{"formula": "amorphous InGaZnO4 (cooled at 270 K/ps)", "case": "Zn atom (bonded to 4 O; 3.25 Å from the defect) at interstitial H (charge -1; as H on metal; nearest metals Zn at 1.6 Å, In at 1.9 Å, Zn at 2.9 Å, In at 3.1 Å and Ga at 3.2 Å)", "xc": "LAK on r2SCAN geometries", "remark": "such values missed their lab check; a learned potential made the glass; usually not the lowest form at this charge", "⁶⁷Zn C_Q [MHz]": 33.3}